Computed values

molybdenum interstitial in amorphous Ge2As3Se5, q = +3, average of the lowest-energy sites of the cells by r2SCAN meta-GGA (remark: this method missed its lab check; a learned potential made the glass; the guest binds to a flaw of the glass in some cells) → minimum interatomic distance to Mo 2.47 Å